DFT results

AgAuGe2Se2S4 in Cm by r2SCAN+D3(BJ) => formation energy per atom -0.24 eV/atom
SrGe2Br5Cl in Cm by MS1 (remark: doubtful: it includes the strain energy of another functional's geometry) => formation energy per atom -1.17 eV/atom
In2GaBAs4 in Pmm2 by HSE => formation energy per atom -0.13 eV/atom
LuSeF in P-6m2 by DFT-LDA (remark: doubtful: it includes the strain energy of another functional's geometry) => formation energy per atom -2.90 eV/atom
KAuSe in Cmcm by PET-OMat-S (machine-learned potential) => formation energy per atom -0.76 eV/atom
Al2Te3Se2 in Cm by PET-OMAD-S (machine-learned potential) => formation energy per atom -0.33 eV/atom
Ti6NbAlC4 in P-6m2 by DFT-LDA (remark: doubtful: it includes the strain energy of another functional's geometry) => formation energy per atom -0.72 eV/atom
Nb3V3Al2 in I4mm by DFT-LDA => formation energy per atom -0.10 eV/atom
In2GaNSb2 in P3m1 by r2SCAN+SOC => formation energy per atom 0.11 eV/atom
Cd7S2Se2Te3 in C2/m by optB88-vdW => formation energy per atom -0.50 eV/atom
Ga3AlN2Sb2 in Cm by PET-OMAD-S (machine-learned potential) => formation energy per atom -0.25 eV/atom
In4NP2As in Amm2 by r²SCAN => formation energy per atom -0.16 eV/atom
NbMoSi in P-62m by r²SCAN => formation energy per atom -0.59 eV/atom
RbOsF6 in R-3 by r²SCAN => formation energy per atom -2.42 eV/atom
pyrite-type MgO2 by r²SCAN => formation energy per atom -1.87 eV/atom [measured: formation enthalpy = -148.9 kcal/mol, or -2.152 eV/atom (298 K)]
GaAl2P2N in Imm2 by GGA-PBEsol => formation energy per atom -0.50 eV/atom
NbWS4 in Amm2 by RPA@r2SCAN => formation energy per atom -1.08 eV/atom
InGa4N5 in I-4 by GGA-PBEsol => formation energy per atom -0.44 eV/atom
Ir2PtCu2Al3 in Cmm2 by GGA-PBEsol => formation energy per atom -0.49 eV/atom
Sc2ZnAl3 in R-3m by PET-MAD-S 1.6 (machine-learned potential) => formation energy per atom -0.54 eV/atom
BaTiNiAs2 in I-4m2 by GGA-PBEsol => formation energy per atom -0.94 eV/atom
BeCd5Se2Te4 in P3m1 by TM => formation energy per atom -0.34 eV/atom
Sc6As2PS3 in C2/m by PET-MAD-S 1.6 (machine-learned potential) => formation energy per atom -1.91 eV/atom
La2CuSi in Pmmm by r²SCAN => formation energy per atom -0.35 eV/atom